DFT results

Q: What does LDA give for Pb2Nb2O7 (Fd-3m) (-0.8% biaxial strain in the (001) plane) (remark: doubtful)?
A: The hole effective mass (harmonic mean over directions) is 1.755 m₀.

Task: estimate the PW91 result for rock-salt lead selenide (initially R3m) (remark: doubtful: it includes the strain energy of another functional's geometry).
Answer: structural energy difference relative to the Cmcm form -57.18 meV per atom